Calculations on the indium gold antimonide InAuSb2 [P3m1] with LAK yield a D(E) averaged from about 0.2 eV below to about 0.2 eV above EF of 0.620 states/eV per atom and a mean carrier speed at the Fermi energy of 5.609 10⁵ m/s.
With PBEsol, we obtain for ScIn2GaO6 [R3] (+3% biaxial strain in the (10-10) plane, other dimensions held) (remark: doubtful) an elastic strain energy of 22.48 meV/atom.
With PBEsol, we obtain for SrZnNF [P4/nmm] a Voigt–Reuss–Hill shear modulus of 28.86 GPa, a Hill-averaged Young's modulus of 77.90 GPa, a second-order elastic constant C11 of 151.0 GPa, a second-order elastic constant C12 of 54.05 GPa and a second-order elastic constant C13 of 52.44 GPa.
Calculations on FeCoB2 [P21/m] (-0.8% biaxial strain in the (001) plane) with PBE yield a D(E) averaged from about 0.2 eV below to about 0.2 eV above EF of 0.647 states/eV per atom, a DOS spin polarization near EF of -65.34 %, a maximum local spin moment of 1.101 Bohr magnetons, an elastic strain energy of 1.384 meV/atom and a direction-averaged in-plane stress σip (positive for tension) of -3.614 GPa.
Calculations on cubic CsSnBr3 [Pm-3m] with SCAN yield a calculated smallest direct gap of 0.668 eV.
Calculations on the strontium hafnium phosphide SrHfP2 [R-3m] (at 0.5 GPa) with LDA yield a D(E) averaged from about 0.2 eV below to about 0.2 eV above EF of 0.159 states/eV per atom and a mean carrier speed at the Fermi energy of 6.198 10⁵ m/s.
Calculations on rhombohedral CsGeCl3 [R3m] (on the lattice of CsGeBr3) with PBEsol (remark: doubtful) yield a νH of 0.126.
With revPBE, we obtain for TaNbN2 [Pmm2] (at 15 GPa) a volume of 10.6 Å^3/atom.
Calculations on Al2AsSb [R3m] with r2SCAN yield a calculated smallest direct gap of 0.943 eV.
Calculations on the tin silicide SnSi3 [R3m] (on the lattice of GeSi3) with PBEsol yield a D(E) averaged from about 0.2 eV below to about 0.2 eV above EF of 0.090 states/eV per atom.
Calculations on the Y-Pb compound YPb3 [Pm-3m] with LDA yield a longitudinal sound velocity vl (polycrystalline) of 2.695 km/s, an aggregate shear-wave velocity VS of 1.129 km/s and an elastic Debye temperature θD of 127.6 K.
Calculations on the barium strontium zirconium oxide BaSrZr2O6 [Imm2] (at 16 GPa) with r2SCAN yield a longest Sr bond length in the first coordination shell of 2.567 angstrom and a volumetric strain of -8.100 %.
Calculations on the titanium niobium silicide TiNbSi4 [F222] (-2.4% biaxial strain in the (010) plane) with PBE yield a longest Si bond length in the first coordination shell of 3.238 angstrom and a lattice strain Δd/d0 of the (010) planes of 0.745 %.
With PBE, we obtain for the strontium magnesium oxide SrMgO2 [Pnma] (remark: doubtful) a mh* (harmonic average over directions) of 1.189 mₑ.
Calculations on GeAs2STe3 [Imm2] (at 2 GPa) with LDA yield a volume of 24.8 Å^3/atom.
With PBEsol, we obtain for cubic Mn3Ga [Fm-3m] (remark: not the ground state) a D(E) averaged from about 0.2 eV below to about 0.2 eV above EF of 1.381 states/eV per atom, a mean carrier speed at the Fermi energy of 1.521 10⁵ m/s, a DOS spin polarization near EF of 28.34 %, a Voigt–Reuss–Hill shear modulus of 85.54 GPa, a Hill-averaged Young's modulus of 227.7 GPa and a second-order elastic constant C11 of 280.2 GPa.
With PBEsol, we obtain for RuMoN [P4/nmm] (on the lattice of TaMoN) a D(E) averaged from about 0.2 eV below to about 0.2 eV above EF of 0.906 states/eV per atom, a Drude ħω_p (rms average over x, y and z) of 4.397 eV, an unscreened plasma energy in the basal plane of 5.080 eV, an ωp ∥ c of 2.527 eV, a directionally averaged resistivity–mean free path product of 9.406 10⁻¹⁶ Ω m² and a basal-plane resistivity scaling figure of merit (ρ0λ) of 7.259 10⁻¹⁶ Ω m².
With PET-MAD-S 1.6 (machine-learned potential), we obtain for Na6CS [Pmmm] (at 3 GPa) a volume of 23.5 Å^3/atom.
Calculations on Cd5S4Se [R3m] with PBE0+D3(BJ) yield a calculated smallest direct gap of 2.260 eV.
Calculations on Al5P2As3 [Cm] (on the lattice of Ga5P2As3) with PBEsol yield a calculated smallest direct gap of 1.677 eV.
Calculations on Li2BiF5 [I4/m] with HSE06@PBE (remark: doubtful: the cell may not be fully relaxed) yield a calculated smallest direct gap of 5.343 eV.
Calculations on the cadmium lead selenide Cd5PbSe6 [P-3m1] with PBEsol yield a volume of 23.1 Å^3/atom.
With r2SCAN, we obtain for a sheet of Pt2OTe (remark: doubtful) a vacuum work function of 4.66 eV.
Calculations on zinc(II) selenide (ZnSe) [P42/mnm] with PBEsol yield a second-order elastic constant C33 of 113.6 GPa, a second-order elastic constant C44 of 21.35 GPa, a νH of 0.357, a longitudinal sound velocity vl (polycrystalline) of 4.074 km/s and an elastic Debye temperature θD of 224.2 K. In experiments on ZnSe (F-43m), the longitudinal speed of sound is 4.37 km/s and the Debye temperature is 271.7 K (calorimetric, extrapolated to 0 K). In experiments on ZnSe (zinc blende, F-43m), the Poisson's ratio is 0.28.